Simulation summary

HSE06 with spin–orbit coupling run on Bi3SeS3 (P2_1/m, no. 11), CB electrons finished: thermoelectric power at 900 K and a carrier density of 1e+20 cm⁻³ = -9 μV K⁻¹, thermoelectric power at 900 K and a carrier density of 1e+21 cm⁻³ = -4 μV K⁻¹
DFT-r2SCAN run on HfRhAu (P4/nmm), 197Au Mössbauer spectrum finished: quadrupole splitting ΔEQ of Au = -2.06 mm/s, principal EFG component Vzz at the Au site = -19.4 ×10²¹ V/m², EFG asymmetry parameter η at the Au site = 0.00
r2SCAN with HSE06 band edges run on Sr2Hf3O8 (C2/m), Hf vacancy, site 4h at 0 0.26 0.5 finished: number of unpaired electrons in the +4 charge state = 2
HSE06 with spin–orbit coupling run on orthorhombic LuAP, holes finished: thermoelectric power at 900 K and a carrier density of 1e+18 cm⁻³ = 811 μV K⁻¹, thermoelectric power at 900 K and a carrier density of 1e+19 cm⁻³ = 613 μV K⁻¹, thermoelectric power at 900 K and a carrier density of 1e+20 cm⁻³ = 416 μV K⁻¹, thermoelectric power at 900 K and a carrier density of 1e+21 cm⁻³ = 228 μV K⁻¹
r2SCAN with spin–orbit coupling run on RaCrS2 (P4/nmm, no. 129) finished: orbital moment of Cr for a-axis magnetisation = -0.012 μ_B
r2SCAN+rVV10 run on P21/c Co2Al9(101) on R-3m As(0001) (remark: the work of separation and contact potential missed their lab checks) finished: W_sep = 1.08 J m-2, work function difference (Co2Al9 minus As) = -0.08 eV
r2SCAN with spin–orbit coupling run on ordered Zr0.5Ti1.5Mn (P4/mmm, no. 123) finished: magnetocrystalline anisotropy energy per unit volume = -0.16 MJ/m³, magneto-crystalline anisotropy energy E_MCA = -0.047 meV per magnetic atom
DFT-r2SCAN run on MgIr2Ga2 (P4/mbm, no. 127), recoil-free γ-ray resonance absorption by iridium-193 finished: quadrupole splitting ΔEQ of Ir = 2.65 mm/s, principal EFG component Vzz at the Ir site = 15.4 ×10²¹ V/m², EFG asymmetry parameter η at the Ir site = 0.86
DFT-r2SCAN run on TaRuIrPt (Pmmm) finished: principal EFG component Vzz at the Pt site = 2.52 ×10²¹ V/m², EFG asymmetry parameter η at the Pt site = 0.41
DFT-r2SCAN run on Ta5Nb6Au (Immm, no. 71), recoil-free γ-ray resonance absorption by gold-197 finished: quadrupole splitting ΔEQ of Au = -0.30 mm/s, principal EFG component Vzz at the Au site = -2.51 ×10²¹ V/m², EFG asymmetry parameter η at the Au site = 0.94
r2SCAN with spin–orbit coupling run on gamma-GaSe (R3m) finished: undoped electrical conductivity over relaxation time at 600 K = 5.3e-06 ×10¹⁸ per Ω m s
r2SCAN with spin–orbit coupling run on Ni5Pt2Ga2 (C2/m) finished: orbital magnetic moment of platinum with spins along [1 0 0.82] = 0.032 μ_B, orbital magnetic moment of gallium with spins along [1 0 0.82] = -0.003 μ_B, orbital magnetic moment of platinum with spins along [−0.07 0 1] = 0.038 μ_B, orbital magnetic moment of gallium with spins along [−0.07 0 1] = -0.001 μ_B